DFT results

Formula & Space group & Theory & Volume [Å³ per atom] \\
\hline
Ni9LaSi2 & I4_1/amd & r2SCAN meta-GGA & 12 \\